Computed values

1. SrAg2GaSi, (100) film, approximately 9 Å thick, indexed in the ordered unit cell, with Au on the outermost Ag sites: HSE06 computed bandgap 0.00 eV